Simulation summary

The reaction [C5H7O2]* + AlMe2(OiPr) → Me* + [C5H7O2]AlMe(OiPr)* (AlMe2(OiPr) = isopropoxodimethylaluminium) at a full inhibitor layer of acetylacetone (enol) (bound by Hacac + OH* → C5H7O2* + H2O; 3.6 per nm²) on OH-terminated amorphous Al2O3 (7.2 OH nm⁻²) (cell footprint 1.11 nm²) was studied in r2SCAN+rVV10 (remark: not checked against measurements; a higher saddle may lie on the way; an unconfirmed saddle; one patch of a glass that a learned potential made; the slab has a lower form), where its transition-state energy (relative to the separated reactants) equals 0.65 eV and its activation barrier (from the adsorbed state) equals 2.28 eV.

Within optB88-vdW//r2SCAN+rVV10, the reaction [C4H9S]* + Hf(NMe2)4 → NMe2* + [C4H9S]Hf(NMe2)3 (Hf(NMe2)4 = tetrakis(dimethylamido)hafnium) at a full inhibitor layer of butanethiol (bound by BuSH → C4H9S* + H*; 0.7 per nm²) on dried amorphous SiO2, with strained, exposed Si and 1.4 free OH per nm² (1.45 nm² cell) (remark: not checked against measurements; an unconfirmed saddle; one patch of a glass that a learned potential made; the slab has a lower form) is found to have a transition-state energy (relative to the separated reactants) of -0.62 eV and an activation barrier (from the adsorbed state) of 1.56 eV.